| Compound | System | Theory | Remark | Single-atom adsorption strength relative to the gas-phase atom (higher = more strongly bound) [eV] |
|---|---|---|---|---|
| a single Au adatom on bare Si(100), with buckled dimers (p(2×2)) | unreacted with the surface | PBEsol | the same calculation in r2SCAN+rVV10 missed its lab check; may include a change of the surface itself | 3.59 |
| single Ti adatom on α-cristobalite SiO2(101) with 4.9 single silanols per nm² | no reaction with the surface | PBEsol | the same calculation in r2SCAN+rVV10 missed its lab check | 1.34 |
| isolated Mn adatom on NH-terminated TiN(111) (1 ML NH on the sites of the next N layer) | no reaction with the surface | RPBE | the same calculation in r2SCAN+rVV10 missed its lab check; an idealized termination | 1.54 |